Calculated properties

At the hybrid DFT (HSE06) level, ordered In0.6Al0.4Sb (space group Imm2) shows a cell length a of 4.525 Å, a lattice parameter b of 22.58 Å, a c lattice constant of 6.383 Å, a ρ_calc of 5.130 g/cm^3, a mean nearest-neighbour (NN) spacing of 2.721 Å and a shortest nearest-neighbor distance of 2.669 Å.
At the DFT (r2SCAN) level, a (100) slab of V5Ge (space group Cmmm) (8.2 Å film) shows a calculated electronic band gap of 0.00 eV.
According to hybrid DFT (HSE06), TiCrAs (space group P-62m) has an average DOS within approximately ±0.2 eV of the Fermi level of 0.314 states/eV per atom.
At the GAM level, D019 Ir3W (space group P6_3/mmc) shows an average DOS within approximately ±0.4 eV of the Fermi level of 0.585 states/eV per atom.